crystal; space group; theory; remark; bulk over shear modulus; longitudinal sound speed [km/s]; transverse sound speed [km/s]; mean sound speed [km/s]; Debye temperature [K]; minimum lattice thermal conductivity [W/(m K)]
ScWO4; Cmmm, #65; r2SCAN+U; -; 2.14; 7.14; 3.83; 4.28; 561; 1.6
Fe2CoPd3; Cmmm, #65; r²SCAN; metallic, and in good metals electrons carry most of the heat; 2.66; 5.18; 2.59; 2.91; 363; 1.0